Computed values

With HSE06 ΔSCF on r²SCAN+rVV10 geometries, we obtain for an O atom (bonded to C and Si, and to Hf of the surface; one of 2 alike) of intact adsorbed Si(OEt)4 on fluorinated (-111) face of monoclinic-phase HfO2 carrying 18.3 fluorine atoms per square nanometer (θ = 0.76 nm⁻²) (remark: not checked against measurements; the surface is metastable, as it has a lower form; a bond of the surface opens) a binding-energy shift ΔEb of the O 1s photoelectron line from that of O bound to C and Si in gaseous tetraethyl orthosilicate (TEOS) of 2.50 eV.
Calculations on gaseous Mn(CH3S)Cp with ωB97X-D3(BJ) yield a μ of 2.47 D.
With rev-vdW-DF2//r²SCAN+rVV10, we obtain for the reaction F(g) → F(surface) on initially clean Si(111)-(2×2) adatom–rest-atom surface after adsorption of 1.3 F atoms per nm² (A = 1.53 nm² per surface cell) (remark: r2SCAN+rVV10 missed its lab check on metals) a mean differential reaction energy over the range from zero to this coverage of -5.71 eV.
Calculations on the gas-phase reaction Sc(OEt)3 + H2O → Sc(OH)(OEt)2 + EtOH with transition-state theory on ωB97M-V//PBE0-D3(BJ) (remark: not checked against measurements; the saddle lies below the separated products; the reactants first form a complex; the barrier from the reactants' complex may be much higher; at the collision or kT/h limit) yield a lg(k′/s⁻¹) at 200 °C and 100 Pa coreactant partial pressure, pseudo-first-order of 7.0.
With r²SCAN, we obtain for an O atom (bonded to 2 In and 1 Ga; 2.72 Å from the defect) at interstitial H (charge +1; as a hydroxyl; nearest metals Ga at 2.4 Å, In at 2.6 Å, In at 2.7 Å, In at 3.4 Å and In at 3.6 Å) in amorphous indium gallium oxide with an atomic In:Ga ratio of 3:1 (remark: such values missed their lab check; a learned potential made the glass) a ¹⁷O QCC (C_Q) of 4.38 MHz and an asymmetry parameter η of the electric field gradient tensor of 0.56.
With r²SCAN, we obtain for a N-for-O substitution (N_O) in cubic lanthanum oxide [#206] (remark: this charge state isn't settled) a r_min(N–O), charge state q = +5 of 1.27 Å, a displacement of N from the lattice site in charge state +5 of 2.44 Å, a r_min(N–O), charge state q = +4 of 1.36 Å, a displacement of N from the lattice site in charge state +4 of 2.38 Å, a r_min(N–O), charge state q = +2 of 1.36 Å and a displacement of N from the lattice site in charge state +2 of 1.91 Å.
With r²SCAN ΔSCF, we obtain for a Ti atom (bonded to 5 N at 2.04 to 2.15 Å and 1 O at 2.23 Å; bonded to the added O; 2.3 Å into the electrode from the electrode's outer plane that the polarization points towards) at O on N's site (3.5 Å into the electrode from the electrode's outer plane that the polarization points towards) in a stack of TiN(111)/orthorhombic Hf0.5Zr0.5O2/TiN(111) stack with 5.6 additional O atoms per nm² (remark: atoms' shifts narrowly missed their lab check; one small model of the interface; the oxide has a head-to-head domain wall) a Ti 2p3/2 core-electron binding energy (CEBE) from the Fermi level, with one-line calibration to experiment of 455.07 eV and a shift in the titanium 2p binding energy from its average in the interior of the electrode in the structure without the defect of -0.08 eV.
Calculations on ZnSe (space group F-43m) doped with 6.9×10²⁰ cm⁻³ Na occupying 3.12% of the Zn sublattice (neutral dopants in a periodic supercell, undoped r2SCAN lattice parameters, without SOC) with r²SCAN (remark: the same calculation in HSE06 missed its lab check) yield a calculated shift in band-gap energy when the undoped host is given as many holes, balanced by a uniform negative background charge of 0.019 eV, an absorption-edge blueshift for the pristine host with as many holes and a uniform compensating background of 0.290 eV, a hole optical effective mass (undoped host, same hole concentration, jellium background) of 0.698 m₀ and a bare plasma frequency ωp of the pristine host at equal hole density in a uniform neutralising background of 1.16 eV.
Calculations on orthorhombic Pca2_1 HfO2 with Y and Ge on 12.5% and 6.25% of the cation sites and compensating V_O on 3.12% of the O sites (relaxed lattice parameters and positions (zero stress), one Hf26Y4Ge2O62 SQS, no configurational averaging) with PBEsol (remark: not checked against measurements) yield a ⟨ε∞⟩ of 4.94.
Calculations on the reaction Cu(PMe3)* + PMe3(g) → Cu(PMe3)2* at a top Cu atom (originally bonded to 3 Br) on CuBr(110) (1.78 nm² cell) with rev-vdW-DF2//r²SCAN+rVV10 (remark: not checked against measurements; a state may be metastable; the whole slab distorted, so it may not be the real surface) yield a ΔE of ligand uptake of -1.05 eV.
Calculations on the reaction Ge-S + HCl → Ge-Cl + H-S of one molecule with one Ge-S bond in a-GeS2 (for one representative 2.21 Å Ge–S bond, attacked Ge coordinated by 4 S, leaving S by 2 Ge, Ge–S–Ge angle 98°) with r²SCAN+rVV10 (remark: not checked against measurements; a learned potential made the glass) yield an energy of the pre-reaction complex relative to the gas-phase molecule and the bare glass of 0.22 eV.
With r²SCAN + a Boltzmann size-effect model, we obtain for Ta3B4 [#71] (J ⟂ [100] within the (011) surface plane, single crystal, Fuchs-Sondheimer-type diffuse surfaces with p = 0) (remark: not checked against measurements; its bulk resistivity comes from a calculation that missed its lab check) a film resistivity ρ at t = 5 nm, T = 295 K of 23.4 micro-ohm cm, a film resistivity ρ at t = 10 nm, T = 295 K of 17.4 micro-ohm cm and a film resistivity ρ at t = 20 nm, T = 295 K of 14.2 micro-ohm cm.
Calculations on gaseous Cr(CO)4(NMe3)⁺ (quartet, cation of: tetracarbonyl(trimethylamine)chromium) with PBE0-D3(BJ)//ωB97X-D3(BJ) (remark: a ground state's spin is unsure) yield an Eel(doublet) − Eel(quartet) of 0.05 eV.
With r²SCAN+rVV10, we obtain for the reaction ZnEt2 → ZnEt* + Et* (dissociative adsorption) on unpassivated RuO2(110) surface (lateral cell area of 1.18 nm²) (remark: r2SCAN+rVV10's magnetism here may be an artefact) a Bader charge of the reacting Ru atom at the transition state of 1.67 e, a Bader charge of the reacting Zn atom at the transition state of 1.02 e and a Bader charge of the reacting C atom at the transition state of -0.37 e.
Calculations on Co diffusion along the coincidence interface of Ru(0001) with N-terminated TiN(111) (near-coincidence 16:13 cell, rotated through 13.9°, TiN layer under 0.3% and 0.3% in-plane strain) with PBEsol (remark: the same calculation in r2SCAN missed its lab check; an idealized interface) yield an activation energy Q for diffusion parallel to [2-1-10], incl. any defect formation of 3.29 eV, an activation energy Q for diffusion parallel to [01-10], incl. any defect formation of 3.29 eV, an activation energy in the easiest direction minus the bulk value of -1.90 eV and an activation enthalpy of s·δ·Dgb relative to volume diffusion, lowest-energy direction of -2.12 eV.
With r²SCAN on HSE06 geometries, we obtain for substitutional Pd (Pd_C) in cubic diamond (carbon) (charge -1, spin 3/2, about Td symmetry, nucleus: C with 4 C at 1.54 to 1.56 Å, 2.96 Å from the atom with the most spin, mean of 12 alike) (remark: in a test radical the isotropic part was over 25% off the all-electron value) an isotropic ¹³C hyperfine coupling constant of 4.97 MHz and an axial component b of the carbon-13 hyperfine tensor (A∥ = a + 2b) of -0.40 MHz.
Calculations on W_Ga defect near the interface between amorphous HfO2 and the amorphous InGaZnO4 beneath it (in the amorphous InGaZnO4, 2.8 Å away from interface 1) with HISS (remark: one site in one model; one charge is only metastable; the glass itself may hold the carrier; includes a wider rearrangement of the stack) yield a (+3/+2) charge transition level above the VBM of amorphous InGaZnO4 of 4.52 eV and a (+3/+1) charge transition level above the VBM of amorphous InGaZnO4 of 3.78 eV.
Calculations on the reaction TiCpNCl3* → TiCpCl3* + N* on N/Ti-terminated TiN(100) with harmonic transition-state theory on r²SCAN+rVV10//rev-vdW-DF2 (remark: the same calculation in rev-vdW-DF2 missed its lab check on barriers; an adsorbed state has a lower form, perhaps behind a barrier; no saddle was found on the path) yield a base-10 logarithm of the per-site reverse rate constant in s⁻¹ at 300 °C and unit coverages of 9.8.
Calculations on the transition state in the aqueous oxidation of the Ge-H bond of Ge(SiH3)3-H (a cluster model of SiGe) by H2O2 with NH3 (3 further explicit waters, etchant at 1 mol/L, its parts already together, one-step oxidation; at this point: Ge-O forms, H-O forms, Ge-H breaks, O-O breaks and H transfer) with B3LYP-D4/C-PCM yield a germanium–hydrogen separation along the bond to the leaving group of 1.661 Å, an imaginary frequency (absolute value) of 751 cm-1, a length of the forming Ge–O bond of 2.859 Å and an entering group–reaction centre–leaving group angle of 13 degrees.
Calculations on the reaction Ti(N(CH3)2)3(Cp)* → Ti(cyclo[CCHCHCHCH])(N(CH3)2)3* + H* on Si-terminated C54-TiSi2(111) precovered with 13.2 H per nm² (1.82 nm² cell) with harmonic transition-state theory on optB88-vdW//rev-vdW-DF2 (remark: the same calculation in rev-vdW-DF2 missed its lab check on clean surfaces' barriers; the surface itself rearranges; the layer rearranges into a lower form than its reference; the layer has a lower arrangement that the search missed; counts from the reactant's rearranged layer; the top may be too high, as its layer is in a higher form than the reactant's; the search may have missed a lower arrangement of the layer; may include a further rebuilding of the surface; may be too fast, as any rise to the separated fragments isn't counted) yield a 200 °C forward rate constant, log10(k/s⁻¹) of -2.9, a 300 °C forward rate constant, log10(k/s⁻¹) of -0.7 and a 400 °C forward rate constant, log10(k/s⁻¹) of 0.8.
Calculations on vacancy-assisted Cu migration in ruthenium monosilicide [#221] (on the Si sublattice, in a pair with one Si vacancy) with RPBE on r²SCAN geometries (remark: not checked against measurements; activation energies built on it missed their lab check) yield a migration barrier in all three dimensions of 1.99 eV and an E_saddle,max (solute hops) − E_min (solute–vacancy pair) of 1.99 eV.
Calculations on an Os-for-Si substitution (Os_Si) in beta-silicon nitride (charge +2, spin 1, about Cs symmetry, nucleus: Si with 4 N at 1.70 to 1.78 Å, 2.96 Å from the atom with the most spin) with PBEsol on HSE06 geometries (remark: the ground state is unsure) yield an atomic spin population (Voronoi partitioning) of 0.012 electrons.
Calculations on the reaction HfBr2* + 2 F* → Hf vacancy + HfF2Br2(g) at a top Hf atom (originally bonded to 6 F; already out on the surface, 6.3 Å from its lattice site) on HfO2(-111) (monoclinic, fluorinated surface, 18.3 F/nm²) (rebuilt surface, 1.31 nm² simulation cell) with RPBE//r²SCAN+rVV10 (remark: not checked against measurements; the surface has many rebuilt forms, and lower ones may exist; the surface is metastable, as it has a lower form) yield a desorption energy of the volatile etch product of 0.99 eV.
With r²SCAN, we obtain for O_C with added H near the interface of SiO2 on the 4H polytype of SiC, (11-20) face (2.5 Å on the 4H-SiC side of interface 1) (remark: one site in one model; not checked against measurements) a binding energy of H (positive for bound) referenced to the H interstitial 6.8 Å deep in 4H-SiC, EF at the valence-band maximum of 4H-SiC of 1.77 eV, an Eb (positive = bound) vs. H_i at 6.8 Å depth in 4H-SiC, EF = (EV + EC)/2 of 4H-SiC of 2.78 eV and an Eb (positive = bound) vs. H_i at 6.8 Å depth in 4H-SiC, EF = E_CBM of 4H-SiC of 1.04 eV.
With B3LYP-D4/C-PCM with 12 explicit outer waters, we obtain for aqueous [Hf(C2O4)3(H2O)2]²⁻ (square antiprismatic, singlet, ligand bound by 6 carboxyl O; ligand, in any protonation state: oxalate) a Hf–O(ligand carboxyl) bond distance (mean) of 2.202 Å, a ⟨r(Hf–OH2)⟩ of 2.250 Å, a hydrogen-bond number NHB (donor: solute, acceptor: outer waters) of 4 and a no. of H-bonds accepted from outer H₂O of 10.
With CCSD(T)//ωB97X-D3(BJ), we obtain for the gas-phase dissociation SnMe3(SMe) → SnMe2(SMe) + CH3 (remark: not checked against measurements) a D_0 of 2.92 eV.
With r²SCAN, we obtain for Ge on C's site in MoC [P-6m2] (rich limits set by the pure elements or spontaneous vacancies, ignoring other compounds) (remark: not checked against measurements) a dissolution energy of Ge from bulk Ge (Mo-rich) of 3.51 eV and a dissolution energy of Ge from bulk Ge (C-rich) of 3.94 eV.
With HSE06//r²SCAN+rVV10, we obtain for the removal of one surface atom as TiBr4(g) on clean TiO2-terminated tetragonal SrTiO3(001) surface after substitution of 5.0 O nm⁻² by 2 Br each (A = 1.21 nm² per surface cell) (remark: not checked against measurements; a rebuilt layer, which a real surface needn't reach; an upper bound) an energy required for removal at the least strongly held site found, any ligands being taken from the surface of 1.14 eV.
Calculations on interstitial F at the Σ5 (310)[001] symmetric tilt grain boundary in θ-CuAl2 (1.1 solute atoms per nm²) with r²SCAN (remark: not checked against measurements; may include another fault beside the boundary) yield an energy of segregation from the same kind of site in bulk CuAl2 to the most stable site (negative if bound) of -0.11 eV.
Calculations on an isolated Pd adatom on Rh(110) with transition-state theory on r²SCAN+rVV10 with PBEsol's prefactor (remark: this method missed its lab check on barriers; the slab's magnetism may be an artefact) yield a rate constant k_hop(25 °C) per path, easiest direction of 620 s⁻¹, a rate constant k_hop(100 °C) per path, easiest direction of 50000 s⁻¹, a rate constant k_hop(250 °C) per path, easiest direction of 7.4e+06 s⁻¹ and a rate constant k_hop(400 °C) per path, easiest direction of 1.2e+08 s⁻¹.
Calculations on a free pair of neutral rhenium and osmium atoms (lowest state found, E(AB) − E(A) − E(B)) with scalar-relativistic r²SCAN (remark: not checked against measurements) yield an interaction potential at an internuclear distance of 1 Å of 283.8 eV.
Calculations on the reaction La(OCH3)2* + Cl* → La vacancy + LaCl(OCH3)2(g) at a top La atom (originally bonded to 8 Cl) on LaCl3 (10-10) (A = 1.96 nm² per surface cell) with rev-vdW-DF2//r²SCAN+rVV10 (remark: not checked against measurements) yield a desorption energy of the volatile etch product of 4.51 eV.